| compound | symmetry | method | result | lab value |
|---|---|---|---|---|
| SnPdRuSc | F-43m, #216 | DFT-r2SCAN | Ru magnetic moment 0.11 Bohr magnetons; Pd magnetic moment 0.04 Bohr magnetons | - |
| C12H32Br2CuO10 | P-1, #2 | r²SCAN+rVV10 | Cu magnetic moment 0.60 Bohr magnetons; Br magnetic moment 0.09 Bohr magnetons | - |
| CoTi2O10P2 | P2_1/c, #14 | r²SCAN+U | Co magnetic moment 2.63 Bohr magnetons | - |
| Am2SrSe4 | I-42d, #122 | r²SCAN+rVV10 | Am magnetic moment 6.08 Bohr magnetons; Se magnetic moment -0.18 Bohr magnetons | - |
| NpSrNaBr6 | P-31c, #163 | r²SCAN+rVV10 | Np magnetic moment 3.76 Bohr magnetons | - |
| Al2FeY | Cmcm, #63 | DFT-r2SCAN | Y magnetic moment -0.09 Bohr magnetons; Fe magnetic moment 2.36 Bohr magnetons; Al magnetic moment -0.03 Bohr magnetons | - |
| Au2NpCsSb2 | P-3m1, #164 | r²SCAN+rVV10 | Np magnetic moment 3.85 Bohr magnetons | - |
| AlFeIr2 | P4/mmm, #123 | DFT-r2SCAN | Ir magnetic moment 0.53 Bohr magnetons; Fe magnetic moment 3.42 Bohr magnetons | - |
| UPa2O7 | R-3m, #166 | DFT-r2SCAN | U magnetic moment 1.67 Bohr magnetons | - |
| Ga2Co4Mn2C | I4/mmm, #139 | DFT-r2SCAN | Mn magnetic moment 2.64 Bohr magnetons; Co magnetic moment 1.15 Bohr magnetons; Ga magnetic moment -0.08 Bohr magnetons; C magnetic moment -0.22 Bohr magnetons | - |
| MnCrTeO6 | C2/c | r²SCAN+U | Mn magnetic moment 3.63 Bohr magnetons; Cr magnetic moment 2.33 Bohr magnetons | - |
| Ni9MoMg2 | R3m, #160 | DFT-r2SCAN | Mo magnetic moment -0.14 Bohr magnetons | - |
| FeNi | C2/m | DFT-r2SCAN | Fe magnetic moment 2.94 Bohr magnetons; Ni magnetic moment 0.78 Bohr magnetons | Fe0.5Ni0.5 (alloy, Fm-3m): ordered moment 2.54 μB (single crystal, for Fe, 300 K, disordered, neutron scattering), ordered moment 0.67 μB (for Ni, neutron diffraction and magnetometry) |
| Pt2Ni | P2_1/c, #14 | DFT-r2SCAN | Ni magnetic moment 1.08 Bohr magnetons | - |
| CdVF6 | P-1 | r²SCAN+U | V magnetic moment 0.79 Bohr magnetons | - |
| PuMnBa2O6 | Fm-3m, #225 | r²SCAN+U | Mn magnetic moment 3.85 Bohr magnetons; Pu magnetic moment 2.63 Bohr magnetons; O magnetic moment -0.08 Bohr magnetons | - |
| Mo2CrS4 | C2/c, #15 | DFT-r2SCAN | Cr magnetic moment 3.27 Bohr magnetons | - |
| RhNi3Rb2F12 | R-3m, #166 | r²SCAN+U | Ni magnetic moment 1.63 Bohr magnetons; Rh magnetic moment -0.24 Bohr magnetons | - |
| K2PtPuO6 | Fm-3m | DFT-r2SCAN | Pt magnetic moment 0.05 Bohr magnetons; Pu magnetic moment 2.06 Bohr magnetons; O magnetic moment -0.08 Bohr magnetons | - |
| BaCa3Rh | P63/mmc | DFT-r2SCAN | Ba magnetic moment 0.15 Bohr magnetons; Rh magnetic moment 0.08 Bohr magnetons | - |
| Pb2PuI6 | C2/m | r²SCAN+rVV10 | Pu magnetic moment 5.57 Bohr magnetons | - |
| LuScCoSi2 | C2/m | DFT-r2SCAN | Sc magnetic moment 0.06 Bohr magnetons | - |
| Li4Co3V(PO4)4 | Pm | r²SCAN+U | V magnetic moment -2.27 Bohr magnetons | - |
| MoAg3Br8 | C222, #21 | r²SCAN+U+rVV10 | Mo magnetic moment 2.26 Bohr magnetons | - |
| PtNi15Ge4 | P4/mmm, #123 | DFT-r2SCAN | Pt magnetic moment 0.34 Bohr magnetons | - |
| RhFe3Zr4 | Pmmm, #47 | DFT-r2SCAN | Rh magnetic moment 0.18 Bohr magnetons | - |
| UCuFrSe3 | Cmcm, #63 | r²SCAN+rVV10 | Cu magnetic moment -0.05 Bohr magnetons; U magnetic moment 2.01 Bohr magnetons | - |
| AmCdCsTe3 | Cmcm, #63 | r²SCAN+rVV10 | Am magnetic moment 6.24 Bohr magnetons | - |
| Al2Ga2Ce | I4/mmm, #139 | DFT-r2SCAN | Ce magnetic moment 1.04 Bohr magnetons | ordered moment 1.2 μB (for Ce) |
| HfNi5 | Cmmm | DFT-r2SCAN | Hf magnetic moment -0.06 Bohr magnetons | - |
| PaCs4O5 | I4, #79 | r²SCAN+rVV10 | Pa magnetic moment 0.07 Bohr magnetons | - |
| PaTl2I4Br2 | C2/m, #12 | r²SCAN+rVV10 | Pa magnetic moment 0.97 Bohr magnetons | - |